Computed values

| Crystal | Case | Method | Remark | Result |
|---|---|---|---|---|
| In-Ga-Zn oxide (amorphous, 10:1:1 metal atomic ratio) | metal with a share of the trapped electrons at an O vacancy holding one H (charge -1; with two electrons trapped on metals) | LAK on r2SCAN geometries | such values missed their lab check; a learned potential made the glass; most sites may ionize in a larger cell; some sites aren't minima in HSE06; some sites include a lasting rearrangement of the glass; most sites are probably less stable than at charge +1 | mean abs(C_Q) of ⁷¹Ga for 7 sites with Ga as that atom 21.3 MHz; ⁷¹Ga nuclear quadrupole coupling constant C_Q (smallest absolute value, 7 sites with Ga in that position) 12.6 MHz; absolute ⁷¹Ga C_Q (highest of 7 sites where that metal is Ga) 53.3 MHz; 1σ variability of the ⁷¹Ga QCC magnitude (C_Q) among 7 Ga sites 14.4 MHz |
| In-Ga-Zn oxide (amorphous, 1:2:1 metal atomic ratio) | nearest metal to an H on metal at an O vacancy holding two H (charge 0) | r2SCAN | such values missed their lab check; a learned potential made the glass; some sites include a lasting rearrangement of the glass | absolute ⁷¹Ga C_Q (highest of 9 sites where that metal is Ga) 25.9 MHz; 1σ variability of the ⁷¹Ga QCC magnitude (C_Q) among 9 Ga sites 6.8 MHz; mean abs. C_Q(⁷¹Ga), 5 GaO_3H_1 sites 19.7 MHz; mean abs. C_Q(⁷¹Ga), 4 GaO_4H_1 sites 16.8 MHz |
| In-Ga-Zn oxide (amorphous, 1:3:2 metal atomic ratio) | metal with a share of the trapped electrons at an O vacancy holding one H (charge -1; with two electrons trapped on metals) | HSE06 on r2SCAN geometries | such values missed their lab check; a learned potential made the glass; some sites may ionize in a larger cell; some sites aren't minima in HSE06; some sites include a lasting rearrangement of the glass; most sites are probably less stable than at charge +1 | mean abs(C_Q) of ⁷¹Ga for 22 sites with Ga as that atom 23.8 MHz; ⁷¹Ga nuclear quadrupole coupling constant C_Q (smallest absolute value, 22 sites with Ga in that position) 13.3 MHz; absolute ⁷¹Ga C_Q (highest of 22 sites where that metal is Ga) 44.9 MHz; 1σ variability of the ⁷¹Ga QCC magnitude (C_Q) among 22 Ga sites 7.4 MHz |